| Compound | Case | Theory | Remark | Closest tungsten–tellurium distance, charge state +3 [Å] | Closest tungsten–tellurium distance, charge state +2 [Å] | Closest tungsten–tellurium distance, charge state 0 [Å] |
|---|---|---|---|---|---|---|
| rhombohedral dibismuth tritelluride | tungsten interstitial | DD-RSH-CAM | this charge state isn't settled | 2.83 | 2.75 | 2.45 |